r²SCAN run on InGaZnO₄ with an amorphous structure, O atom (bonded to 2 In and 2 Zn; 2.89 Å from the defect) at interstitial H (charge -1; as H on metal; nearest metals Zn at 1.8 Å, In at 1.8 Å, In at 2.6 Å, In at 3.2 Å and Ga at 3.3 Å) (remark: such values missed their lab check; a learned potential made the glass; usually not the lowest form at this charge; includes a lasting rearrangement of the glass; the sign means little, as η is near 1) finished: oxygen-17 quadrupolar coupling C_Q = 3.48 MHz, electric field gradient asymmetry parameter = 0.94